DFT results

trigonal Hf<sub>2</sub>ZrNbS<sub>8</sub> in P3m1, no. 156 | PBEsol+DMFT | largest screened d-shell local moment in the paramagnetic phase 0.271 μB | highest instantaneous on-site magnetic moment of the d electrons 1.692 μB
tetragonal ScV<sub>2</sub> in I4/mmm, no. 139 | PBEsol+DMFT | largest screened d-shell local moment in the paramagnetic phase 0.243 μB | highest instantaneous on-site magnetic moment of the d electrons 1.952 μB | QP mass enhancement 1.264
L12 PtCu<sub>3</sub>, iron incorporated on the platinum sublattice (Fe<sub>Pt</sub>), 1 of 8 replaced | PBEsol+DMFT | largest screened d-shell local moment in the paramagnetic phase 2.612 μB | highest instantaneous on-site magnetic moment of the d electrons 2.743 μB
WB2 in R-3m, Ti substituting for W, 25% Ti | PBEsol+DMFT | largest screened d-shell local moment in the paramagnetic phase 0.057 μB | highest instantaneous on-site magnetic moment of the d electrons 1.559 μB
hexagonal TaMnB<sub>4</sub> in P6/mmm, no. 191, cobalt incorporated on the manganese sublattice (Co<sub>Mn</sub>), 1 of 8 replaced | PBEsol+DMFT | largest screened d-shell local moment in the paramagnetic phase 1.578 μB | highest instantaneous on-site magnetic moment of the d electrons 2.356 μB
Ba2MoCrO6 in Fm-3m | PBEsol+DMFT | largest screened d-shell local moment in the paramagnetic phase 2.731 μB | highest instantaneous on-site magnetic moment of the d electrons 2.927 μB
cubic HfMn in Fd-3m, no. 227 | PBEsol+DMFT | largest screened d-shell local moment in the paramagnetic phase 0.697 μB | highest instantaneous on-site magnetic moment of the d electrons 2.168 μB
triclinic PbBi<sub>3</sub>Fe<sub>3</sub>TiO<sub>12</sub> in P1, no. 1, neutral vacancy on the oxygen sublattice (V<sub>O</sub>) (site 10 of 12), periodic cell with 40 atoms | PBEsol+DMFT (remark: not the ground state) | largest screened d-shell local moment in the paramagnetic phase 4.727 μB | highest instantaneous on-site magnetic moment of the d electrons 4.753 μB